AM05 gives YGaSc₃N₅ (No. 8) (remark: doubtful: it includes the strain energy of another functional's geometry) an Y₂Sc₃N₅–Ga₂Sc₃N₅ mixing energy (C2/m endmembers as reference) of 30.40 meV per atom.